Q: What does r2SCAN meta-GGA give for orthorhombic Ta4Nb2MoWCo4 [No. 38]?
A: The mean distance from W to its 15 nearest neighbours is 2.948 Å.